Simulation summary

Within rev-vdW-DF2//r2SCAN+rVV10, the reaction O-H* + HfCl4 → O-HfCl3* + HCl at a full inhibitor layer of benzotriazole (bound by benzotriazole + OH* → C6H4N3* + H2O; 2.1 per nm²) on amorphous SiO2 surface with an OH density of 4.1 nm⁻² (surface cell area 1.45 nm²) (remark: not checked against measurements; one patch of a glass that a learned potential made; the slab has a lower form) is found to have a transition-state energy (relative to the separated reactants) of -0.10 eV, an activation barrier (from the adsorbed state) of 0.81 eV, a shift of the transition-state energy by the inhibitor (inhibited less uninhibited surface, each at its best site) of 0.37 eV, a reaction energy (from the separated reactants to the adsorbed products) of -0.15 eV and a reaction energy (from the separated reactants to the separated products) of 0.00 eV.